Calculated properties

[GGA-PBEsol] Y2Ir3Ga [R-3m], Ge substituting for Ga, 1 in 4: substitution energy = -0.11 eV
[GGA-PBEsol] InGa5P3As3 [P3m1, No. 156], In-site Pb, 1 in 4: substitution energy = 1.35 eV
[r²SCAN] rutile lead dioxide, O-site S, 1 in 16: substitution energy = 2.39 eV
[DFT-LDA] infinite-layer SrCuO2 [P4/mmm], Pb substituting for Sr, 1 in 8 (remark: doubtful: it includes the strain energy of another functional's geometry): substitution energy = 4.18 eV
[HSE] Ru5Si3 [Pbam, No. 55], Ru-site Co (next to 7 Ru and 6 Si), 1 in 20: substitution energy = 0.61 eV
[GAM] V6IrNi [Pm-3, No. 200], Ir-site Co, 1 in 4: substitution energy = 1.28 eV
[vdW-DF3-opt1] LiIrPb2O6 [R3, No. 146], Pb-site In (site 2 of 2), 1 in 8 (remark: doubtful: it includes the strain energy of another functional's geometry): substitution energy = -0.79 eV
[GGA-PBEsol] Au7Al5 [C2/m, No. 12], Al-site Si (12-fold site), 1 in 15: substitution energy = 0.84 eV
[GGA-PBEsol] Pb2ZrTiO6 [R3m], Ga substituting for Ti, 1 in 4: substitution energy = 5.61 eV
[rVV10] NiAl7 [Fm-3m, No. 225], Ni-site Cu, 1 in 4: substitution energy = 0.60 eV
[HSE] Ba2GaBi5 [I4mm, No. 107], Bi-site Pb (12-fold site), 1 in 20 (remark: doubtful: it includes the strain energy of another functional's geometry): substitution energy = -0.20 eV
[PET-MAD-S 1.6 (machine-learned potential)] Ti2Sn [P6_3/mmc, No. 194], Ti-site Bi (11-fold site), 1 in 24: substitution energy = 3.16 eV
[r²SCAN] TiCr2Mn [F-43m, No. 216], Cr-site Sn (next to 4 Cr and 4 Ti), 1 in 16: substitution energy = 0.61 eV
[r²SCAN+SOC] Ti2Ni-type Hf2Rh, Hf-site Nb (6-fold site), 1 in 16 (remark: doubtful: it includes the strain energy of another functional's geometry): substitution energy = 0.70 eV
[SevenNet-l3i5 (machine-learned potential)] full-Heusler ZrRu2Sn, Sn-site In, 1 in 8: substitution energy = 0.36 eV
[GGA-PBEsol] Ag2SnBiTe4 [P2/m], Sb substituting for Bi, 1 in 4: substitution energy = 0.18 eV